Au3Cu intermetallic (space group Pm-3m, No. 221), vanadium-on-gold substitution, substituted fraction x = 1/24 / PBEsol / substitution energy: 0.37 eV